DFT results

- matlockite-type BaFCl in P4/nmm, at 1.5 GPa: DFT-r2SCAN change in volume -2.901 %
- SnSi11 in Cm, #8: DFT-PBE volume 21.5 Å³ per atom
- Mg2Zn4SSe5 in P3m1, #156, (0001)-plane biaxial strain: +0.8%: MACE-MPA-0+D3(BJ) (machine-learned potential) energy relative to the unstrained cell 1.034 meV/atom, mean in-plane stress, positive in tension 0.874 GPa
- MgCd2ZnS4 in Pm, #6, (001)-plane biaxial strain: +1.2%: DFT-PBEsol static permittivity 8.8